First-principles data

When AgAlSiO4 (I-4) (at 300 K) is calculated with DFT (r2SCAN), the size of cubic forces relative to harmonic forces in per cent for classical thermal motion is 14, the percentage share of four-phonon interactions in the scattering of heat-conducting phonons is 12 and the tunnelling contribution as a percentage of thermal conductivity is 7.
We ran r²SCAN+rVV10 on AsF5 (P63/mmc) and found that its maximum phonon frequency is 832 cm⁻¹, its highest LO phonon frequency at Γ is 831 cm⁻¹, its phonon band centre is 342 cm⁻¹, its Θ_D from the first moment of the phonon DOS is 656 K, its largest gap in the phonon spectrum is 209 cm⁻¹ and its ZPE is 63.6 meV/atom.
We ran DFT (r2SCAN) on O4 Pt1 Zn2 (Imma) and found that its vibrational Helmholtz free energy at 50 K is 66 meV/atom, its vibrational Helmholtz free energy at 100 K is 64 meV/atom, its vibrational Helmholtz free energy at 200 K is 55 meV/atom, its vibrational Helmholtz free energy at 298 K is 39 meV/atom, its vibrational Helmholtz free energy at 600 K is -48 meV/atom and its vibrational Helmholtz free energy at 1000 K is -218 meV/atom.
We ran DFT (r2SCAN) on half-Heusler ZrIrAs and found that its max. longitudinal piezo coefficient e is 0.32 C m⁻², its largest longitudinal piezoelectric charge coefficient is 2.1 pC/N, its max. shear d coefficient is 3.7 pC/N, its absolute hydrostatic piezoelectric constant d_h is 0.0 pC/N, its piezoelectric voltage constant g_33 maximized over crystal orientation is 10.7 mV m/N and its maximum thickness-mode electromechanical coupling coefficient k_t² is 0.2 %.
When Ba1 Cl5 Gd1 (C2/c) is calculated with r²SCAN+rVV10, the energy above the hull (EAH) is 0.0 meV/atom, the cohesive energy is 4.72 eV/atom and the calculated density is 4.37 g/cm³.
We ran r²SCAN + spin-orbit coupling on n-type conduction in 2H-AgInO2 (remark: The undoped crystal's own electrons and holes change the coefficient by 10 μV/K or more up to 10¹⁹ per cm³ at 900 K, and the second set's often at heavier doping and lower temperature too. Those values hang on the gap, and on giving electrons and holes the same relaxation time. r2SCAN usually makes a gap too narrow. HSE06 gives these bands a gap of 1.64 eV) and found that its S (600 K, doping 1e+18 cm⁻³) is -434 μV/K, its S (600 K, doping 1e+19 cm⁻³) is -247 μV/K and its S (600 K, doping 1e+20 cm⁻³) is -93 μV/K.
When FeOCl-type TiNI is calculated with HSE06 + spin-orbit coupling, the relaxation-time-normalized electrical conductivity of the undoped crystal parallel to the c axis at room temperature is 3.5e-05 ×10¹⁸ per Ω m s, the relaxation-time-normalized electrical conductivity of the undoped crystal parallel to the c axis at 600 K is 0.0077 ×10¹⁸ per Ω m s and the relaxation-time-normalized electrical conductivity of the undoped crystal parallel to the c axis at 900 K is 0.051 ×10¹⁸ per Ω m s.
We ran r²SCAN + spin-orbit coupling on electrons in CaMg5Bi4 (P-3m1) (remark: The undoped crystal's own electrons and holes change the coefficient by 10 μV/K or more up to 10¹⁹ per cm³ at 300 K, up to 10²⁰ at 600 K and up to 10²⁰ at 900 K, and the second set's often at heavier doping and lower temperature too. Those values hang on the gap, and on giving electrons and holes the same relaxation time. r2SCAN usually makes a gap too narrow. HSE06 gives these bands no gap) and found that its peak relaxation-time-normalized power factor at room temperature is 15 ×10¹⁰ W/(m K² s), its peak relaxation-time-normalized power factor at 600 K is 28 ×10¹⁰ W/(m K² s) and its peak relaxation-time-normalized power factor at 900 K is 39 ×10¹⁰ W/(m K² s).
We ran DFT (r2SCAN) on Be1 Mg1 O4 Zn2 (I-42m) and found that its atomic volume is 10 Å³ per atom.
When Ba3 Lu4 O9 (R3) is calculated with DFT (r2SCAN), the frequency of the strongest IR mode is 254 cm⁻¹, the integrated intensity of the strongest infrared absorption band is 3311 km/mol, the total infrared intensity is 12279 km/mol and the wavenumber of the highest-lying longitudinal polar phonon is 685 cm⁻¹.
When AlSbSe4 (C2/m) is calculated with r²SCAN+rVV10 (remark: may be too low, without LO-TO splitting), the maximum phonon frequency is 337 cm⁻¹.
When As1 Cu1 In2 S2 (I-4m2) is calculated with DFT (r2SCAN), the shortest Cu–S bond length is 2.34 Å, the shortest In–S bond length is 2.52 Å and the shortest In–As bond length is 2.60 Å.